Simulation summary

Within GGA-PBEsol, InGaO$_{3}$ in Cm, monoclinic is found to have a minimum distance from O to its nearest neighbors of 1.852 Å and a longest O–X distance (X = first-shell neighbor) of 2.189 Å. A 2D sheet of Hf$_{3}$Zr$_{2}$S$_{10}$ (uniaxial strain of +1% parallel to the shortest primitive vector) was studied in GGA-PBEsol, where its hole conductivity effective mass (directional harmonic mean) equals 0.241 m0, its strain energy equals 0.848 meV/atom and its in-plane uniaxial stress (+ tensile, − compressive) equals 0.773 N/m. Li$_{2}$Be$_{2}$SiS in P4mm, tetragonal was studied in LDA, where its atomic volume equals 13.0 A^3/atom. HfZrO$_{4}$ in I$\bar{4}$m2, tetragonal was studied in r²SCAN, where its atomic volume equals 14.2 A^3/atom.